First-principles data

Within DFT-PBEsol, AgNi2VS4 (P-42m) (+2% biaxial strain in the (001) plane, other dimensions held) is found to have an average distance from each atom to its closest neighbor of 2.247 angstrom, a distance from nickel to the closest atom in its first coordination shell of 2.219 angstrom and a longest Ni–neighbour distance in the first coordination sphere of 2.219 angstrom.
LiNbIrAl (F-43m) was studied in DFT-r2SCAN (remark: doubtful: the gap is so narrow that the bands may be inverted), where its mh* (harmonic average over directions) equals 0.247 m_e.